crystal & space group & functional & linear dichroism of the O K edge [Mb] & depth of the O K edge's first peak under the conduction band by the Bethe-Salpeter equation [eV] \\
\hline
K2NiF4-type Ba2ZrO4 & - & BSE on r2SCAN & 1.59 & 0.1 \\
La2SiO5 & C2/c, No. 15 & BSE on r2SCAN & 0.82 & 1.0 \\
HfSnO4 & Cmmm, No. 65 & BSE on r2SCAN & 2.62 & -0.5 \\
NbVO5 & Pnma, No. 62 & BSE on r2SCAN & 1.41 & 1.1 \\
hexagonal YGaO3 & P63cm, No. 185 & BSE on r2SCAN & 1.26 & -0.8 \\
Sc2GeO5 & C2/c & BSE on r2SCAN & 1.58 & 1.4 \\
Cd3(PO4)2 & P21/c, No. 14 & BSE on r2SCAN & 2.27 & -0.3 \\
Li2SrPbO4 & I-42m & BSE on r2SCAN & 0.59 & 1.4 \\
high-temperature monoclinic BiPO4 & - & BSE on r2SCAN & 2.78 & 0.5 \\
Nd4Cu2O7 & C2/m, No. 12 & BSE on r2SCAN & 3.24 & 0.2 \\
Dy2O2(SO4) & C2/c & BSE on r2SCAN & 3.03 & 1.8 \\
MgSeO3 & Pnma, No. 62 & BSE on r2SCAN & 2.27 & 2.7 \\
Ca3V2O8 & C2/m, No. 12 & BSE on r2SCAN & 2.77 & 2.8 \\
BiMg2VO6 & Cmcm, No. 63 & BSE on r2SCAN & 1.34 & 0.8 \\
ordered Sn0.5Ge0.5O2 & Cmmm, No. 65 & BSE on r2SCAN & 2.79 & -2.2 \\
BaSr2MgSi2O8 & P-3m1, No. 164 & BSE on r2SCAN & 1.36 & 0.5 \\
Rb2Li2GeO4 & P-1, No. 2 & BSE on r2SCAN & 3.59 & 1.9 \\
Sc2Ti2O7 & C2/m & BSE on r2SCAN & 1.94 & 0.1 \\
Sc2TiO5 & Cmc21, No. 36 & BSE on r2SCAN & 2.65 & 2.1 \\
ordered Mg0.75Cd0.25O & Pmn21, No. 31 & BSE on r2SCAN & 0.71 & -0.6 \\
PrBi2O4Br & P4/mmm, No. 123 & BSE on r2SCAN & 1.26 & -1.6 \\
YBi2O4Br & P4/mmm & BSE on r2SCAN & 1.07 & -1.4 \\
PrVO4 & I41/amd & BSE on r2SCAN & 1.43 & 2.2 \\
In2Si2O7 & C2/m & BSE on r2SCAN & 2.598 & 0.0 \\